First-principles data

formula & space group & case & theory & result \\
\hline
hexagonal ZrCuAl & P-62m & (10-10) face, 11.3 Å slab & r2SCAN+D3(BJ)-ATM & γ_surf 2.40 J/m2 \\
rhombohedral FrCrSe2 & R3m & - & DFT-PBEsol & formation enthalpy -0.69 eV per atom \\